Calculated properties

Crystal; Symmetry; Case; Functional; Remark; Result
the reaction Al(CH3)3* → Al(CH3)2* + CH3* on Mo(110) precovered with 6.2 O per nm²; -; 1.12 nm² cell; harmonic transition-state theory on RPBE//rev-vdW-DF2; "an adsorbed state may be short-lived; may be too fast, as any rise to the separated fragments isn't counted"; "200 °C forward rate constant, log10(k/s⁻¹) 12.4; 300 °C forward rate constant, log10(k/s⁻¹) 12.5; 400 °C forward rate constant, log10(k/s⁻¹) 12.6"
monoclinic HfO₂; -; titanium-on-hafnium substitution complexed with a magnesium-on-hafnium substitution, N↑ − N↓ equivalent to 0 μB at q = 0 and 1 μB at q = -1, higher-lying local minimum at q = 0; HSE06 + one-dimensional multiphonon theory; "may be a broken-symmetry spin state; one charge is never the lowest (negative U); the carrier changes its orbital on the way; the host also self-traps holes; from an extrapolated curve; near or past the s-wave limit, so it only shows fast capture; such values missed their lab check badly, and real capture can be far faster"; "hole capture cross-section σp at 300 K via direct multiphonon emission, defect charge q = -1 before capture 1.1e-13 cm²; hole capture cross-section σp at 150 K via direct multiphonon emission, defect charge q = -1 before capture 1e-13 cm²; hole capture cross-section σp at 450 K via direct multiphonon emission, defect charge q = -1 before capture 1.1e-13 cm²; Cp (300 K, direct multiphonon capture, defect charge q = -1 before capture) 7.1e-07 cm³/s; thermal activation energy of σp near 300 K, hole capture by the defect in charge state -1 0.00 eV"
bare Re(0001) facet; -; reaction N2H4 → NHNH2* + H* (dissociative adsorption), 1.05 nm² surface cell; r2SCAN+rVV10; not checked against measurements; "pre-reaction adsorption energy, negative when bound -1.74 eV; reaction energy from separated reactants to product -2.94 eV"
amorphous In-Ga-Zn-O (In:Ga:Zn = 10:1:1); -; "O atom (bonded to 2 In, 1 Ga and 1 Zn; 3.61 Å from the defect) at interstitial H (charge -1; as H on metal; nearest metals Ga at 1.6 Å, In at 2.9 Å, In at 3.1 Å, Zn at 3.2 Å and In at 3.3 Å)"; LAK on r2SCAN geometries; "such values missed their lab check; a learned potential made the glass; the structure isn't a minimum in HSE06; usually not the lowest form at this charge"; C_Q (e²qQ/h) of ¹⁷O 1.27 MHz
silicon monovacancy near the interface of Si₃N₄ with the (111) face of silicon; -; 3.7 Å deep on the Si side of interface 1, 4 Si bonds at the site; HSE; "one site in one model; one charge is only metastable; the defect moves or rebonds away from this site; this method missed its lab check"; "+2/0 CTL with respect to the VBM of Si -0.29 eV; energy from the +2/0 defect level up to the conduction band minimum of silicon 1.41 eV; (+2/0) charge transition level above the VBM of amorphous Si₃N₄ 1.18 eV; (+2/0) charge transition level below the CBM of amorphous Si₃N₄ 3.26 eV; +1/0 CTL with respect to the VBM of Si -0.74 eV; energy from the +1/0 defect level up to the conduction band minimum of silicon 1.87 eV"
amorphous In-Ga-Zn-O (In:Ga:Zn = 3:1:1); -; "O atom (bonded to 3 In and 1 Zn; 3.18 Å from the defect) at an O vacancy (charge 0; the missing O was bonded to 2 In and 2 Zn; nearest metals Zn at 1.4 Å, Zn at 1.5 Å, In at 2.4 Å, In at 2.6 Å and Zn at 3.6 Å)"; r²SCAN; "such values missed their lab check; a learned potential made the glass"; "C_Q (e²qQ/h) of ¹⁷O -2.29 MHz; ηQ 0.58"
(2×1)-reconstructed Ge(100) surface with each dimer atom capped by a single H; -; those unreacted Ge-H bonds that were held in place (7 per cell) around the step Ge-H* + Hf(NEtMe)4 → Ge-NEtMe* + HfH(NEtMe)3, cell area 1.3 nm²; finite-field PBEsol; "not checked against measurements; each bond is taken as a local mode"; summed IR stretch intensity (before the step, E ⊥ surface) 176 km/mol
bare (110)-oriented tantalum surface; -; "surface Ta atom (bonded to H and 10 Ta; level with the adsorbate-free surface's top heavy atom; one of 2 alike) beside reacted SiHMe3 (split into C3H9Si (on Ta) and H (on Ta)), at a coverage of 0.81/nm²"; r2SCAN ΔSCF on r2SCAN+rVV10 geometries; "its lab check passed, but had no case like this; other products may be lower"; "Ta 4f7/2 binding energy (referenced to the Fermi level, calibrated to one measured line) 21.94 eV; ΔBE(Ta 4f7/2) vs. the substrate peak 0.38 eV; ΔBE_initial(Ta 4f7/2) vs. substrate peak 0.47 eV; final-state contribution to the Ta 4f7/2 core-level shift relative to the substrate peak -0.09 eV"
vacuum-separated ZrO₂ (001) slab containing 6 cation planes and constructed from the tetragonal structure (space group P42/nmc); -; Miller indices referred to a 3.6 × 3.6 × 5.2 Å cell, 1 NH₃ adsorbed per 26 Å² surface cell on each side; r2SCAN+rVV10; "not checked against measurements; the film left that phase as it relaxed, and what it became depends on the search"; "bond length averaged over cation layer 1 as counted from each of the two surfaces 2.081 angstrom; bond length averaged over cation layer 2 as counted from each of the two surfaces 2.117 angstrom; bond length averaged over cation layer 3 as counted from each of the two surfaces 2.123 angstrom"
product complex of the gas-phase ligand exchange Ti(CH3)2Cp2 + BH3 → TiH(CH3)Cp2 + BH2CH3; -; S = 0; r2SCAN-D4//ωB97X-D3(BJ); not checked against measurements; enthalpy relative to the separated reactants at 298 K -185.2 kJ/mol
Ti; No. 194; substitutional Sc on the Ti site at the maximum of the generalized stacking fault energy (GSFE) curve for 1/3[-12-10] slip on the (10-10) plane; RPBE on r2SCAN geometries; not checked against measurements; segregation energy at the site closest to the fault plane (negative = bound) -0.177 eV
beta-Ga2O3; C2/m; Be on Ga's site next to Ge on Ga's site, charge 0, on the Ga site with 4 O at 1.84 to 1.87 Å, atom: Be with 4 O at 1.64 to 1.78 Å, part of the defect; r2SCAN ΔSCF; such values missed their lab check, which had only other elements; Be 1s XPS chemical shift vs. Be on the Ga site (q = -1) 0.57 eV
a-In-Ga-O (cation ratio In:Ga = 3:1); -; "O atom (bonded to 4 In; 3.28 Å from the defect) at an O vacancy holding one H (charge +1; as H on metal; the missing O was bonded to 3 In and 1 Ga; nearest metals In at 2.0 Å, In at 2.1 Å, Ga at 2.1 Å, In at 2.7 Å and Ga at 3.7 Å)"; r²SCAN; "such values missed their lab check; a learned potential made the glass"; "C_Q (e²qQ/h) of ¹⁷O -3.31 MHz; ηQ 0.57"
Si(001)-2×1 surface without adsorbates; -; "band of the Ge-H stretch of GeH2 bonded to C and Si (the higher in wavenumber of 2 such; one mode per cell) at the reacting site after the step GeH3CH3(g) → GeH2CH3* + H* (at the two atoms of one dimer (bare Si and bare Si)), cell area 2.4 nm²"; rev-vdW-DF2; "not checked against measurements; the product may have lower forms"; infrared intensity per cell for polarization perpendicular to the surface 32 km/mol
HF-induced Sn–O bond scission in SnF₃-OSi(OH)₃ (a cluster representing tin silicate) in water; -; 3 additional explicit water molecules, 1 M etchant, pathway in which the metal first binds the incoming group; PBE0-D3(BJ)/SMD//B3LYP-D4; "this method missed its lab check; includes the metal's uptake of water; the metal may hold too few waters; forms with a further bridge, which can be much lower, were left out"; free energy of the product complex with respect to the isolated reactants at 25 °C -115.3 kJ/mol
the reaction Ni(CH2CHCH2)(Cp)* → Ni(Cp)* + CH2CHCH2* on Si-terminated NiSi2(111) precovered with 5.2 I per nm²; -; 1.15 nm² cell; harmonic transition-state theory on optB88-vdW//rev-vdW-DF2; "the same calculation in rev-vdW-DF2 missed its lab check on clean surfaces' barriers; may be too fast, as any rise to the separated fragments isn't counted"; "200 °C forward rate constant, log10(k/s⁻¹) 7.0; 300 °C forward rate constant, log10(k/s⁻¹) 8.1; 400 °C forward rate constant, log10(k/s⁻¹) 8.9"
clean NiSi(010) slab (Miller indices referred to the Pnma cell with b shortest); -; "Ti atom (in I2Ti; bonded to 2 I, and to 3 Si and 3 Ni of the surface) of reacted TiI4 (split into I2Ti (on Ni and Si), I (on Si) and I (on Ni)), at a coverage of 0.89/nm²"; r2SCAN ΔSCF on r2SCAN+rVV10 geometries; "not checked against measurements; the thin slab distorts; the surface is metastable, as it has a lower form; other products may be lower; less sure for a transition metal in a compound"; "core-level Ti 2p3/2 binding-energy shift (relative to Ti bonded to 4 I in gaseous titanium tetraiodide, after adding the adsorbate-free surface's work function) -4.23 eV; initial-state part of the Ti 2p3/2 shift (relative to Ti bonded to 4 I in gaseous titanium tetraiodide, after adding the adsorbate-free surface's work function) -1.70 eV; final-state (screening) part of the Ti 2p3/2 shift (relative to Ti bonded to 4 I in gaseous titanium tetraiodide, after adding the adsorbate-free surface's work function) -2.53 eV"
CoSi₂ (fluorite, C1), Σ11 (113)[1-10] symmetric tilt GB, S on Co site; -; one solute per 0.94 nm² of boundary area; r²SCAN; "not checked against measurements; the solute relaxes over 1 Å off that site"; segregation energy at the most stable site, relative to a substitutional site in bulk CoSi₂ (negative = favorable segregation) -0.77 eV
gaseous GeCl3(OAc); -; name: (acetato)trichlorogermane; binary-encounter-Bethe (BEB) theory on G0W0 levels//ωB97X-D3(BJ); not checked against measurements; "total electron ionization cross section at 100 eV 19.5 Å²; total electron ionization cross section at 200 eV 15.6 Å²; total electron ionization cross section at 500 eV 9.19 Å²; total electron ionization cross section at 1000 eV 5.57 Å²"
gaseous Hnacnac; -; name: N,N'-dimethyl-2,4-pentanediimine (enamine); G0W0@ωB97X-D3(BJ)//ωB97X-D3(BJ); not checked against measurements; "electron binding energy of occupied level 18, numbered downward from the highest with degenerate levels taken together 21.2 eV; electron binding energy of occupied level 19, numbered downward from the highest with degenerate levels taken together 22.0 eV; electron binding energy of occupied level 20, numbered downward from the highest with degenerate levels taken together 22.8 eV; electron binding energy of occupied level 21, numbered downward from the highest with degenerate levels taken together 23.5 eV; electron binding energy of occupied level 22, numbered downward from the highest with degenerate levels taken together 24.4 eV; electron binding energy of occupied level 23, numbered downward from the highest with degenerate levels taken together 27.5 eV"
one Zr atom on suspended single-layer 1T-TiS₂ with a closest-spaced pair of V_S, one per face; -; -; rev-vdW-DF2 on r2SCAN+rVV10 geometries; "the same calculation in r2SCAN+rVV10 missed its lab check; the empty opening is metastable"; "ΔETS for atom permeation, referenced to the gas-phase atom -5.85 eV; ΔETS for passing through the sheet (ref. adatom on pristine sheet) 1.05 eV"
La-doped wurtzite Zn₀.₆₇Mg₀.₃₃O with La on 4.17% of cation sites and charge-compensating vacancies on 2.08% of cation sites; -; zero stress, single Zn₂₉Mg₁₆La₂O₄₈ SQS, homogeneous polarization switching via the nonpolar h-BN-like phase; GGA-PBEsol; not checked against measurements; "ferroelectric switching barrier 46.0 meV per formula unit; reaction energy of polarization switching, E_final − E_initial, without dopant rearrangement 0.8 meV per formula unit; spontaneous polarisation along c, taken as half the switched charge 73.7 μC/cm2"
amorphous InGaZnO4 of low density (5.53 g/cm³); -; O atom (neighbours Ga at 1.86 Å (which has 4 O), Zn at 1.88 Å (4 O), Zn at 1.98 Å (4 O)), defect-free, quenched sample 5, 1 eV broadening, energy scale calibrated to ZnO's measured peak; LAK with a full core hole on r2SCAN geometries; "not checked against measurements; a learned potential made the glass"; "O K-edge σ_abs at peak 1 of 4 0.94 Mb; cross section at the 2nd of 4 maxima in the O K-edge NEXAFS 0.96 Mb; peak absorption cross section σ_peak at the oxygen K edge (3rd peak out of 4) 0.61 Mb; cross section at the 4th of 4 maxima in the O K-edge XANES 0.46 Mb"
bixbyite In2O3; Ia-3; Zn on In's site next to a vacancy of In, on the In site with 6 O neighbours at a mean 2.18 Å and the In site with 6 O neighbours at a mean 2.19 Å, net spin 2 μB at charge 0 and 1 μB at charge -1; DD-r2SCAN; "the carrier changes its orbital on the way; from an extrapolated curve; such barriers missed their lab check, and real ones can be far lower"; "classical electron capture barrier at charge 0 from the configuration coordinate diagram 0.03 eV; Marcus barrier for conduction-band electron capture by the 0 charge state 0.01 eV"